GaAs [F-43m], Y on Ga's site at the extrinsic stacking fault on (111), charge 0, relative to its site in the bulk by r2SCAN (VASP) (remark: not checked against measurements) → segregation energy E_seg (negative if favorable) in locally cubic stacking, 1.2 Å from the fault center on the anion-face side -0.129 eV, E_site at d = 2.0 Å from the fault center (cation-face side, hexagonal layer) -0.079 eV, segregation energy E_seg (negative if favourable) in locally hexagonal stacking, 4.5 Å from the fault centre on the anion-face side -0.082 eV, site energy at 5.3 Å from the fault center toward the cation face (cubic stacking) -0.126 eV, site energy at 8.6 Å from the fault center toward the cation face (cubic stacking) -0.003 eV